First-principles data

With Boltzmann equation in PET-OMat, on a structure that the potential relaxed and DFT didn't, we obtain for hexagonal YMnO3 in #185 (temperature: 300) (remark: without scattering by spins) an isotropic average of the lattice thermal conductivity κl at 300 K from MLP-based BTE calculations of 9.95 W m⁻¹ K⁻¹, a lattice thermal conductivity along the most conductive direction at 300 K from the Boltzmann transport equation with a machine-learned potential of 12.00 W m⁻¹ K⁻¹, a min. principal κL (300 K, BTE, MLIP) of 8.92 W m⁻¹ K⁻¹, a κph anisotropy ratio (max/min, 300 K, MLFF + BTE) of 1.35, an average isotopically pure lattice thermal conductivity at 300 K (BTE, machine-learning potential) of 10.00 W m⁻¹ K⁻¹ and an aa component of the lattice thermal conductivity tensor at 300 K (phonon Boltzmann equation, ML interatomic potential) of 8.92 W m⁻¹ K⁻¹.